Calculated properties

We ran transition-state theory on HSE06//r²SCAN+rVV10 with r²SCAN+rVV10's prefactor on an individual copper atom adsorbed on Si(111) whose outermost atoms are each terminated by one chlorine atom (remark: the same calculation in r2SCAN+rVV10 missed its lab check on barriers; the program warned about an electronic state; may depend on the cell and k-mesh; only a scale, as the barrier is under 3 kT) and found that its rate per path of hopping in the easiest direction (400 °C) is 1.2e+11 s⁻¹. We ran rev-vdW-DF2//r²SCAN+rVV10 on the reaction Sn(acac)3* + F* → Sn vacancy + SnF(acac)3(g) at a top Sn atom (originally bonded to 6 F) on SnF₄(001) slab (cell area 1.65 nm²) (remark: not checked against measurements; a state may be metastable; crowded by its periodic images) and found that its desorption energy of the etch product is 3.21 eV. When the band of the Si-N stretch of NH2 bonded to Si (mixed with the motion of the slab's own bonds; 2 modes per cell) at the reacting site before the step N-H* + SiMe2(NMe2)2 → N-SiMe(NMe2)2* + CH4 on β-Si₃N₄(0001) with 6.0 NH₂/nm² and 6.0 NH/nm² (simulation cell of 1.5 nm²) is calculated with rev-vdW-DF2 (remark: not checked against measurements), the infrared intensity (per cell, field normal to the surface) is 39 km/mol. When Nb₄CoSi (P4/mcc) (r2SCAN-relaxed structure) is calculated with r²SCAN + SOC, the product ρλ of resistivity and mean free path (constant mean free path, along a) is 18.9 ×10⁻¹⁶ Ω m², the product ρλ of resistivity and mean free path (constant mean free path, along c) is 13.4 ×10⁻¹⁶ Ω m² and the product ρλ of resistivity and mean free path (constant mean free path, from the conductivity's mean over directions) is 16.6 ×10⁻¹⁶ Ω m². When V_O + S near the interface of a-Al₂O₃ on a-InGaZnO₄ (1.5 Å into the a-InGaZnO₄ from interface 1) is calculated with DFT-HSE06 (remark: one site in one model), the net spin moment (charge state 0) is 0.00 μB, the length of the S atom's shortest bond, to Ga (charge state 0) is 2.253 Å and the intrinsic atomic orbital (IAO) charge of the S atom (charge state 0) is -0.35 e. When an α-In₂Se₃-type Ga₂S₃ monolayer (at +1% biaxial strain, in a form with sixfold metals and the middle anion centred (AbCaB), on the polar form's lattice) is calculated with DFT-r2SCAN (remark: not checked against measurements), the energy relative to the polar form is 538.00 meV per 5-atom cell. We ran r²SCAN+rVV10 on Br-substituted m-HfO₂(1̄11), initially bare, with 6.9 O per nm² removed and 2 Br added for each (cell area 1.31 nm²) (remark: a rebuilt layer, which a real surface needn't reach) and found that its mean Bader charge before the modification (lifted surface Hf bonded to 5 Br of the added atoms) is 2.69 e and its mean Bader charge after the modification (lifted surface Hf bonded to 5 Br of the added atoms) is 2.24 e. When a C atom (bonded to 2 O and C) of intact adsorbed acetic acid on adsorbate-free Cu(111) (adsorption density 1.14 nm⁻²) is calculated with RPBE ΔSCF on r²SCAN+rVV10 geometries, the core-level C 1s binding energy (from the Fermi level, calibrated to one measured line) is 287.61 eV.